Simulation summary

compound  space group  functional  mean distance from La to its 13 nearest neighbours [Å]
SrLaSn8  Amm2  DFT (PBEsol)  3.451